Q: What does MACE-MPA-0 (machine-learned potential) give for Ga$_{2}$InC$_{2}$ [I4/mmm]?
A: The E$_{f}$ is 0.9 eV per atom.